We ran WC on In2AlGaP2As2 in P1 (remark: doubtful: it includes the strain energy of another functional's geometry) and found that its E − E(P2 ordering) is 5.204 meV/atom. We ran PET-MAD-S 1.6+D3(BJ) (machine-learned potential) on HfGe3O8 in P-1 (ordering with P-1 symmetry, 46% of pairs unlike) and found that its E − E(P2 ordering) is -1.892 meV/atom.